the Si-decorated interface (8.1 Si/nm²) between two L1_2-phase Al$_{3}$Sc(111) crystals (bottom layer first, close-packed rows kept parallel, leads in twinned orientation) was studied in r²SCAN (remark: an idealized interface), where its Bader charge transfer per unit area, Si (positive when the Si donates electrons) equals -12.5 e/nm².
Within r²SCAN, the Ir-Ir contact between fcc (111) faces with interfacial Si at 6.9 at/nm² (stacking from bottom to top, close-packed rows parallel, leads aligned) (remark: an idealized interface) is found to have a Bader charge transfer per unit area, Si (positive when the Si donates electrons) of 9.0 e/nm².
Within r²SCAN, the fcc Rh(111) / 3.6 Si atoms per nm² / fcc Rh(111) junction (listed from the bottom up, close-packed rows parallel, the two leads aligned) (remark: an idealized interface; a lower structure may exist) is found to have a Bader charge transfer per unit area, Si (positive when the Si donates electrons) of 2.7 e/nm².